{"compound": "gas-phase dissociative ionization e⁻ + Zn(OH)(Me-amd) → Zn(OH) + Me-amd⁺ (rearranged) + 2 e⁻", "system": "Me-amd: N,N'-dimethylacetamidinato", "method": "r²SCAN-D4//ωB97X-D3(BJ)", "remark": "not checked against measurements", "thermochemical reaction threshold ΔE(0 K) [eV]": 11.69}